Calculated properties

Crystal, Case, Method, Remark, ⁵⁵Mn NQCC (eQV_zz/h) [MHz]
diamond cubic Si, "Mn_i defect, charge +2, spin 5/2, about Td symmetry, nucleus: Mn with 10 Si at 2.48 to 2.77 Å, part of the defect and with the most spin", HSE06, not checked against measurements, 0.00